At the DFT (PBEsol) level, an ordered SnSe0.5Te0.5(11-20) slab (No. 166) (8.6 Å film) shows an average distance from each atom to its closest neighbor of 2.822 angstrom, a geometric slab thickness excluding atomic radii of 6.638 angstrom and a separation of the closest pair of atoms of 2.770 angstrom.

At the DFT (LDA) level, a thin (001)-oriented layer of NiCu (about 8 Å thick ({311} on the underlying cubic axes), with Ag for the outermost Cu) shows an average distance from each atom to its closest neighbor of 2.407 angstrom, an out-of-plane distance between the outermost atoms of 7.847 angstrom and a d_NN between a substituted site and the rest of the film of 2.582 angstrom.